Computed values

[PET-OMat-S (machine-learned potential)] W6GeSi2 in P-62m, hexagonal: bulk modulus B_0 = 247 GPa
[hybrid DFT (HSE06)] Pd5Sn7 in I4mm, tetragonal: bulk modulus B_0 = 98 GPa